At the DFT-PBEsol level, Mg₂Pb₅S₅Se₂ (Cm, No. 8) shows an atomic volume of 24.1 Å^3/atom.
According to DFT-HSE06, HfCo₂NiSi₅ (P3m1, No. 156) (remark: doubtful: it includes the strain energy of another functional's geometry) has a heat of formation of -0.38 eV/atom.
According to r²SCAN+rVV10, Ti₂SeS (P3̄m1, No. 164) has an atomic volume of 15.8 Å^3/atom.
According to DFT-PBEsol, Rh₂Al₂Si (P3̄m1, No. 164) (in the Co₂Al₂Si lattice) has a bulk elastic modulus of 333 GPa.
At the TM level, CoCuAl2 (I4/mmm) (+1% uniaxial strain along [110]) shows an atomic volume of 12.0 Å^3/atom.
According to TM, MgTl₂HfTe₄ (P4/nbm, No. 125) (remark: doubtful) has a hole effective mass (harmonic mean over directions) of 0.600 m_e.
According to DFT-HSE06, La₂Au₆Al (P3̄m1, No. 164) (uniaxial strain ∥ [0001]: -0.8%) has a DOS within ~0.2 eV of E_F of 0.358 states/eV per atom, a strain energy per atom of 0.311 meV atom⁻¹ and a uniaxial stress (+ tensile, − compressive) of -0.544 GPa.
According to MACE-MPA-0 (machine-learned potential), SrCa₂Pd₉ (R3̄m, No. 166) has a softest optical mode frequency at q = 0 (negative if unstable) of 57.94 1/cm.